Computed values

With r²SCAN ΔSCF, we obtain for an In atom (neighbours O at 2.06, 2.07, 2.11 and 2.38 Å; H at 1.99 Å; nearest metal Zn at 3.21 Å; 1.99 Å from the defect) at interstitial H (charge -1; as H on metal; nearest metals In at 2.0 Å, In at 2.0 Å, Zn at 2.4 Å, Zn at 2.9 Å and In at 3.1 Å) in low-density a-InGaZnO4 model with ρ = 5.53 g·cm⁻³ (remark: not checked against measurements; a learned potential made the glass; usually not the lowest form at this charge; without the cell's charged background, about 0.2 eV higher per unit of positive charge) a core-level In 3d binding-energy shift (relative to its element's mean in the defect-free film) of 0.00 eV.